DFT results

compound, functional, remark, Ea for hopping along the fast-diffusion direction [eV]
"isolated Ag_ad on W(110) (biaxial tension, ε = 3%)", PBEsol, not checked against measurements, 0.233